First-principles data

Task: estimate the HSE result for In2AlP2As (P3m1) (-0.5% biaxial strain in the (0001) plane).
Answer: calculated Eg^dir 1.844 eV

Task: estimate the PBEsol+DMFT result for orthorhombic B8BaCaNb2 (Immm).
Answer: largest persistent d-electron local moment in the paramagnet 0.000 Bohr magnetons, largest instantaneous d-shell moment m_inst 1.667 Bohr magnetons and ratio of the quasiparticle effective mass to the band mass 1.023

Q: What does r²SCAN give for cubic AlNi2Ta (Fm-3m) (ε_biax = +1% in the (001) plane)?
A: The calculated energy gap is 0.00 eV.
As measured, unstrained AlNi2Ta (Heusler, Fm-3m) has a band gap of 0 eV (a metal, no gap).

Task: estimate the PBEsol+D3(BJ) result for orthorhombic BeTe2Zn (Pmc2_1).
Answer: effective mass of electrons 0.29 m_e

Q: What does GGA-PBEsol give for orthorhombic LiNOZr (Pmmn) (lattice fixed to that of LiTiNO) (remark: doubtful: a control may not isolate what it is meant to, or may not be quite as described)?
A: The calculated energy gap is 0.69 eV.

Task: estimate the HSE result for MgHgSn2As2P2 (C2).
Answer: enthalpy of mixing ΔH_mix from the I-4 end members MgHgSn2As4 and MgHgSn2P4 4.216 meV/atom

Task: estimate the GGA-PBEsol result for rhombohedral CsK3O6Pb4 (R3).
Answer: directional harmonic mean hole mass ⟨1/mh*⟩⁻¹ 0.320 m_e, Hill shear modulus 11.34 GPa, E_Hill 28.77 GPa, highest phonon frequency at q = 0 for the cell used in the calculation 562.5 cm^-1, enthalpy of mixing ΔH_mix from the I213 end members K2Pb2O3 and Cs2Pb2O3 11.45 meV/atom and νH 0.269

Q: What does r²SCAN give for monoclinic O12Se3Te (P2)?
A: The E_form is -0.42 eV per atom.

Task: estimate the HSE result for trigonal Cd3SeTe2 (P3m1).
Answer: calculated energy gap 1.12 eV

Q: What does vdW-DF3-opt1 give for rhombohedral Cd4HgSeTe4 (R3m) (remark: doubtful: it includes the strain energy of another functional's geometry)?
A: The E_form is -0.36 eV per atom.

Task: estimate the GGA-PBEsol result for orthorhombic BeSe3Te2Zn4 (Imm2) (uniaxial strain ε = -0.5% along [010]) (remark: without LO-TO splitting).
Answer: highest-frequency Γ mode without LO–TO splitting 484 cm^-1

Q: What does GGA-PBEsol give for tetragonal SSc2 (P4/nmm)?
A: The ab-plane electron-phonon resistivity at room temperature is 55.36 μΩ cm, the c-axis electron-phonon resistivity at room temperature is 91.31 μΩ cm, the dimensionless electron–phonon coupling λel-ph is 0.470 and the mean free path of electrons at room temperature is 3.493 nm.